Crystal & Symmetry & System & Method & Result \\
\hline
LiNiSnO4 & Imma, orthorhombic & start: HSE06 & DFT (HSE06) & HSE06 band gap before the G0W0 quasiparticle correction 2.04 eV \\
Zr2Ni3Al5 & R3m & - & DFT (r2SCAN) & volume per atom 14.7 Å³/atom \\